First-principles data

compound	symmetry	case	theory	remark	result
tetragonal YCu4 intermetallic	I4/mmm	(001) face, 4.4 Å slab	r²SCAN	-	work function 3.26 eV
Au4AgGa	P2/m	-	HISS	-	density of states within about 0.4 eV of the Fermi level 0.232 states/eV per atom
Zr3Nb2CN4	Cm	W substituting for Nb (next to 3 C and 3 N), 1 in 6	r²SCAN+SOC	-	substitution energy 1.94 eV
Sc13Cu11B2O26	P1	close pair	r²SCAN	doubtful: the cells may differ in a second way, such as a distortion that only some of them made, so their differences needn't come from the stated change	interaction energy of the pair (negative for attraction) -4.333 eV
cesium silver bromide (CsAgBr2)	-	thin (100)-oriented layer, thickness ≈ 10 Å	PBEsol+D3(BJ)	-	electron affinity 2.94 eV
tetragonal LaYAl2 intermetallic	P4/mmm	(110) face, 10.3 Å slab	vdW-DF3-opt1	-	calculated band gap 0.00 eV
tetragonal tin chromium telluride (SnCr2Te4)	I4_1/amd	neutral vacant Te site (VTe), relative to the pure elements, supercell of 28 atoms	AM05	doubtful: it includes the strain energy of another functional's geometry	defect formation energy 1.84 eV
tetragonal manganese tin telluride (MnSn4Te5)	I4	(110) face, 6.9 Å slab	PBEsol	not the ground state	electron affinity 3.51 eV
orthorhombic In2Ga2As3Sb	Fmm2	-	r²SCAN	-	lattice constant a 8.454 Å; lattice constant b 8.496 Å; lattice constant c 12.05 Å
RhNiCu2	C2/m	(010) surface, 6.4 Å film	r²SCAN	-	calculated band gap 0.00 eV
Mo6PtGa	Pm-3	-	r²SCAN	-	lattice constant a 4.968 Å; density 11.38 g/cm³; mean distance to the nearest neighbour 2.520 Å; mean distance from Pt to its 12 nearest neighbours 2.789 Å
tetragonal BaAgIn6 intermetallic	P4/mmm	neutral antisite Ba on the In sublattice (BaIn) (next to 2 Ag and 3 In), relative to the pure elements, supercell of 32 atoms	HSE06	doubtful: it includes the strain energy of another functional's geometry	defect formation energy 0.98 eV
cubic Ca3SbBr3	Pm-3m	-	TASK	-	calculated widest gap near the Fermi level 2.823 eV; calculated gap between filled and empty levels 2.823 eV
tetragonal RuIr3 intermetallic	P4/mmm	-	PBEsol	-	density of states within about 0.4 eV of the Fermi level 0.901 states/eV per atom
tetragonal CaRh2Al2 intermetallic	P4/nmm	(100) face, 8.5 Å slab	r²SCAN	-	work function 3.97 eV
orthorhombic zirconium cobalt palladium germanide (Zr2CoPd3Ge3)	Amm2	-	LDA	-	density of states within about 0.4 eV of the Fermi level 0.654 states/eV per atom
orthorhombic strontium calcium gold silicide (SrCaAuSi3)	Fmmm	-	LDA	-	density of states within about 0.4 eV of the Fermi level 0.247 states/eV per atom
La4YGa5	P4/mmm	(101) surface, 14.4 Å film	SOGGA	doubtful: it includes the strain energy of another functional's geometry	surface energy 1.30 J/m²
tin molybdenum selenide (SnMoSe4)	-	Te-on-Se substitution (TeSe) (next to 2 Mo and 1 Sn) in a sheet, 1-in-24 replacement	HISS	-	calculated gap between filled and empty levels 0.000 eV
orthorhombic cadmium zinc oxide (CdZn7O8)	Amm2	Ni-on-Zn substitution (NiZn) (site 1 of 4), 1-in-14 replacement	HSE06	-	calculated widest gap near the Fermi level 1.889 eV; calculated gap between filled and empty levels 1.889 eV; net spin moment of the cell 2 μB; largest spin moment on one atom 1.730 μB
tetragonal zirconium copper arsenide (Zr4CuAs)	P4/mcc	-	LDA	doubtful: it includes the strain energy of another functional's geometry	energy of formation -0.51 eV per atom
Be2Zn4SeTe5	Cm	neutral Se-on-Te antisite (site 2 of 5), 36-atom cell	r²SCAN	-	mean outward shift of the defect site's first shell of neighbours -0.137 Å; largest shift of a host atom 0.150 Å
CaCr2HfO6	R3	neutral Cr vacancy (site 2 of 2), 40-atom cell	r²SCAN	-	mean outward shift of the defect site's first shell of neighbours 0.194 Å; largest shift of a host atom 0.282 Å
tetragonal Y4Au3Zn intermetallic	P4/mmm	neutral antisite Au on the Zn sublattice (AuZn), simulation box of 32 atoms	HSE06	-	density of states within about 0.4 eV of the Fermi level 0.478 states/eV per atom